Simulation summary

CsLaTe2 (P63/mmc) (at the lattice parameters of CsEuTe2) was studied in DFT (PBEsol), where its calculated band gap equals 1.44 eV.
Within DFT (PBEsol), Sc3CoRh2Pt6 (C2/m) (under biaxial strain of -3.6% in the (001) plane) is found to have a calculated band gap of 0.00 eV.
Hf2PdAs4 (P-4m2) ([110]–[001] shear strain: +0.75%) was studied in r2SCAN meta-GGA, where its calculated band gap equals 0.00 eV.
Co3Pt2Pd2Ni (P-4m2) was studied in PBEsol+DMFT, where its calculated band gap equals 0.00 eV.